DFT results

rev-vdW-DF2 predicts that a neutral vacancy on the Hg sublattice (site 5 of 5) in ordered HgS0.6Te0.4 (#8) (vs. pure elements, 30 atoms/cell) (remark: doubtful: it includes the strain energy of another functional's geometry) has a formation energy of 0.69 eV.
GGA-PBEsol gives trigonal tellurium (#154) (remark: doubtful: the gap is so narrow that the bands may be crossed or inverted) a calculated smallest direct gap of 0.156 eV. In experiments on it, the band gap is 0.33 eV (298 K).
HSE06@PBE predicts that an isolated sheet of ordered InSe0.5S0.5 (#156) (thickness of 3 layers) has a calculated smallest direct gap of 1.591 eV.
rev-vdW-DF2 gives an isolated sheet of Bi1 Sb1 Sn1 Te4 (#160) (1-layer-thick film) an electron affinity of 4.47 eV.
SCAN predicts that Al1 In3 P3 Sb1 (#8) has a volume of 26.2 Å³ per atom.
GGA-PBEsol gives the (010) surface of C3 Hf2 Zr1 (#71) (4.6 Å thick film) a calculated band gap of 0.00 eV.
GGA-PBE predicts that BaSrZrTiO6 (Pmmm) (remark: doubtful: it includes the strain energy of another functional's geometry) has an energy of mixing from Ba2ZrTiO6 and Sr2ZrTiO6 in the P4/mmm structure of 2.499 meV/atom.
r2SCAN+D3(BJ)-ATM gives the (110) surface of iridium oxide (#205) (6.9 Å thick film) a work function of 5.32 eV.
r2SCAN meta-GGA gives a sheet of alpha-PtO2 (P-3m1) (5 layers) an ionization potential of 7.31 eV.
GGA-PBE predicts that the (11-20) surface of TaP (P-6m2) (13.1 Å film) (remark: doubtful: it includes the strain energy of another functional's geometry) has a surface energy of 2.63 J/m².
GGA-PBE gives In3Al3Sb2P2As2 (Cm) a mean electron effective mass of 0.06 electron masses.
HSE06 hybrid DFT predicts that the (100) surface of Ge3 Si2 Sn1 (#119) (8.1 Å slab, dangling bonds saturated with H) has a calculated smallest direct gap of 1.533 eV.
GGA-PBEsol gives a neutral In antisite on the As site in As1 In3 Sb2 (#156) (24-atom supercell) a density of states within about 0.4 eV of the Fermi level of 0.241 states/eV per atom.
GGA-PBE gives the (001) surface of PdNiSi2 (P21) (4.6 Å film) a work function of 4.75 eV.
GGA-PBE gives a neutral vacancy on the Mo sublattice (next to 6 Se) in a sheet of Mo2 S2 Se4 W1 (27-atom supercell) a work function of 5.06 eV.
r2SCAN meta-GGA gives a neutral vacancy on the Hf sublattice (site 2 of 4) in C3 Hf8 N5 (#2) (32-atom supercell) a mean outward shift of the defect site's first shell of neighbours of 0.125 Å and a largest shift of a host atom of 0.157 Å.
WC predicts that Hg replacing Mg (site 3 of 3) in ordered MgSe0.4Te0.6 (#12) (1/15 substitution) (remark: doubtful: it includes the strain energy of another functional's geometry) has a substitution energy of 2.07 eV.
GGA-PBE gives Cd2Zn2PbGeO8 (Pmm2) a formation energy of -1.19 eV per atom.
GGA-PBE predicts that Au1 Ga1 (#62) has a density of states within about 0.2 eV of the Fermi level of 0.265 states/eV per atom.
GGA-PBE predicts that Ge1 Hf1 N2 O1 (#8) has a formation energy of -1.22 eV per atom.
r2SCAN meta-GGA predicts that the (110) surface of tin disulfide (#122) (13.6 Å thick film) has an ionization potential of 6.78 eV. In experiments on SnS2 (P-3m1), the ionisation energy is 6.54 eV.
r2SCAN meta-GGA predicts that MnRh2Pd2In (Pm) has a density of states within about 0.4 eV of the Fermi level of 0.757 states/eV per atom, a spin polarisation near the Fermi level of 23.97 % and a largest spin moment on one atom of 3.911 μB.
GGA-PBEsol predicts that FeB-type titanium monosilicide has a formation energy of -0.85 eV per atom. In the lab, TiSi (Pnma) shows a formation enthalpy of -39.2 kcal/mol (298 K).
HSE06@PBE predicts that the (001) surface of diamond cubic silicon (#227) (4.1 Å slab, dangling bonds saturated with H) has a calculated band gap of 3.09 eV. When bulk Si (diamond structure, Fd-3m) is measured, the band gap is 1.1 eV (0 K).
GGA-PBEsol gives the (0001) surface of Ga1 In1 O3 (#148) (4.7 Å thick film) an electron affinity of 3.97 eV.
HSE06 hybrid DFT gives a thin (110)-oriented layer of Hg1 Na2 O2 (ca. 7 Å thick) a calculated smallest direct gap of 3.421 eV.
r2SCAN+rVV10 predicts that neutral interstitial Hf in 1T-hafnium disulfide (#164) (27-atom simulation cell, Hf-rich chemical potentials) (remark: doubtful: it includes the strain energy of another functional's geometry) has a formation energy of -1.09 eV.
HSE06 hybrid DFT gives a neutral vacancy on the O sublattice (next to 3 La, 6 O and 3 Y) in La1 Lu1 O6 Y2 (#156) (30-atom supercell) a calculated widest gap near the Fermi level of 3.151 eV and a calculated gap between filled and empty levels of 1.904 eV.
MACE-MPA-0 (machine-learned potential) predicts that Ge3 O12 Sn1 Zn4 (#8) has a formation energy of -1.65 eV per atom.
GGA-PBE gives TiSiC2 (R3m) (under -1% of biaxial strain in the (0001) plane (on the ordered crystal's own axes)) a calculated widest gap near the Fermi level of 1.261 eV and a calculated gap between filled and empty levels of 1.261 eV.
GGA-PBEsol gives a thin (110)-oriented layer of indium (thickness ≈ 13 Å, Ta substituted for the outermost In) a density of states within about 0.2 eV of the Fermi level of 1.697 states/eV per atom.
HSE06 hybrid DFT predicts that the (11-20) surface of As1 Br2 K1 Sn2 (#187) (6.3 Å thick film) has a calculated band gap of 0.57 eV.